Calculated properties

free-standing (100) slab of polar orthorhombic (Pca21) HfO₂ with 6 cation layers, c-axis polarization, 3 H₂O added to each side of the slab, in-plane cell area 25 Å² / HSE06 on r2SCAN+rVV10 geometries (remark: the same calculation in r2SCAN+rVV10 missed its lab check; the bare film is only metastable) / mean H₂O uptake energy per molecule, relative to the adsorbate-free film (negative if downhill) -0.977 eV